DFT results

| crystal | space group | case | functional | remark | result |
|---|---|---|---|---|---|
| (010) Al2Ga2P3As surface | Cm | 5.9 Å thick film | r2SCAN meta-GGA | - | average distance from each atom to its closest neighbor 2.349 Å; slab thickness between the outermost nuclei 4.464 Å; shortest nearest-neighbor distance 2.312 Å |
| (001) orthorhombic SnTi3 surface | - | 9.4 Å thick film | DFT (PBEsol) | - | average distance from each atom to its closest neighbor 2.753 Å; slab thickness between the outermost nuclei 7.585 Å; shortest nearest-neighbor distance 2.718 Å |
| In2SeS | R3m | freestanding sheet, 3 ML | PBE+D3(BJ) | - | average distance from each atom to its closest neighbor 2.593 Å; z_max − z_min of the atomic positions 21.63 Å; average spacing between adjacent layers 8.181 Å |
| (010) Mo2AsP surface | Pmc21 | 6.4 Å thick film | DFT (PBE) | - | average distance from each atom to its closest neighbor 2.393 Å; slab thickness between the outermost nuclei 5.084 Å; shortest nearest-neighbor distance 2.344 Å |
| (001) marcasite FeTe2 surface | - | 7.8 Å thick film | DFT (PBE) | doubtful | average distance from each atom to its closest neighbor 2.447 Å; slab thickness between the outermost nuclei 5.934 Å; shortest nearest-neighbor distance 2.408 Å |
| (11-20) AlYO3 surface | R-3c | 5.3 Å thick film | DFT (PBE) | - | average distance from each atom to its closest neighbor 1.928 Å; slab thickness between the outermost nuclei 4.489 Å; shortest nearest-neighbor distance 1.816 Å |
| (010) Ag2O3 surface | Fdd2 | 9.7 Å thick film | DFT (PBE) | - | average distance from each atom to its closest neighbor 1.989 Å; slab thickness between the outermost nuclei 8.456 Å; shortest nearest-neighbor distance 1.963 Å |
| (10-10) Ag3Ca3P2As surface | P-62m | 18.1 Å thick film | DFT (PBEsol) | - | average distance from each atom to its closest neighbor 2.702 Å; slab thickness between the outermost nuclei 17.05 Å; shortest nearest-neighbor distance 2.510 Å |